Calculated properties

## rhombohedral Zn₂SbMn₃O₈ (space group R3̄m)
HSE06 results
remark: not the ground state
DOS within ~0.4 eV of EF: 0.152 states/eV per atom
spin polarisation of the electronic states near the Fermi level: 100 %
largest single-site spin moment (m_max): 4.123 μ_B

## Mg3Pd4Al (space group I4/mmm)
HSE06 results
volume: 15 Å³ per atom

## orthorhombic Hf₂TaPtSi₄ (space group Pmm2)
GGA-PBEsol results
DOS within ~0.2 eV of EF: 0.534 states/eV per atom

## orthorhombic BaMg₅Cd₂ (space group Immm)
GGA-PBEsol results
DOS within ~0.2 eV of EF: 0.534 states/eV per atom

## hexagonal Zr₄MoN₃ (space group P6₃/mmc)
mBEEF results
volume: 14 Å³ per atom

## triclinic C₃₆H₃₀Se₆ (space group P1̄)
rVV10 results
volume: 11 Å³ per atom

## monoclinic SeBr₃ (space group Cm), on the lattice of TeBr3
DD-r2SCANH results
calculated E_gap: 3.1 eV

## Sc3Ag2In (space group P4/mmm), on the lattice of Sc3Zn2In
PET-OMat-S (machine-learned potential) results
C44: 58.20 GPa
Poisson's ratio νH in the Hill approximation: 0.345
longitudinal acoustic velocity (polycrystalline average): 4.611 km/s
S-wave velocity of the polycrystalline material: 2.241 km/s
Debye temperature (elastic): 275.8 K